Computed values

At the transition-state theory on ωB97M-V//r2SCAN+rVV10 level, the reaction F* + HfCl4 → Cl* + HfFCl3 at a full inhibitor layer of aniline (bound by aniline → aniline*; 3.3 per nm²), less one molecule per cell, on amorphous HfO2 with 6.7 F per nm² (1.19 nm² cell, gas at 10 Pa) (remark: not checked against measurements; one patch of a glass that a learned potential made; the slab has a lower form; with estimated vibrations) shows a log10(net TOF / s⁻¹) at 150 °C, without competing reactions of 4.2, a log10(net TOF / s⁻¹) at 250 °C, without competing reactions of 4.1 and a log10(net TOF / s⁻¹) at 350 °C, without competing reactions of 4.1. At the transition-state theory on optB88-vdW//r2SCAN+rVV10 level, the reaction O-H* + RuCp2 → O-Ru(C5H5)* + CpH (RuCp2 = bis(cyclopentadienyl)ruthenium) on hydroxylated α-cristobalite SiO2(101) (4.9 single silanols/nm²) (10 Pa gas pressure, 1.63 nm² cell) (remark: r2SCAN+rVV10 missed its lab check on sticking probabilities; the product can fall back, so it assumes a further step that takes 1 s) shows a log10(net TOF / s⁻¹) at 150 °C, without competing reactions of -15.8, a log10(net TOF / s⁻¹) at 250 °C, without competing reactions of -12.8, a log10(net TOF / s⁻¹) at 350 °C, without competing reactions of -9.9 and a log10(net TOF / s⁻¹) at 450 °C, without competing reactions of -7.9. According to transition-state theory on r2SCAN+rVV10, the reaction C8H18O3P* + H2O → OctPO3H2 + OH* at a full inhibitor layer of octylphosphonic acid (bound by OctPO3H2 → PC8H18O3* + ½ H2; 5.4 per nm²) on bare tungsten(110) (10 Pa gas pressure, 1.48 nm² cell) (remark: this method missed its lab check on layers' densities and losses; the loss may only thin the layer; with estimated vibrations) has a log10(net TOF / s⁻¹) at 150 °C, without competing reactions of -16.0, a log10(net TOF / s⁻¹) at 250 °C, without competing reactions of -10.7, a log10(net TOF / s⁻¹) at 350 °C, without competing reactions of -7.1 and a log10(net TOF / s⁻¹) at 450 °C, without competing reactions of -4.5.